Crystal & Symmetry & Functional & Pressure derivative of the HSE06 energy gap [meV per GPa] & Volume deformation potential a$_{V}$ of the HSE06 bandgap [eV] \\
\hline
TiMgN$_{2}$ & R$\bar{3}$m, No. 166 & HSE06, on r²SCAN's cells & -5.5 & 1.19 \\